{"compound": "ordered Al0.375Ga0.625N", "space_group": "I-4m2", "method": "GGA-PBEsol", "energy of mixing from GaN and AlN in the F-43m structure [meV/atom]": 2.752}
{"compound": "ordered Al0.25Ga0.75N", "space_group": "P-43m", "method": "r²SCAN", "remark": "doubtful: it includes the strain energy of another functional's geometry", "energy of mixing from GaN and AlN in the F-43m structure [meV/atom]": 0.279}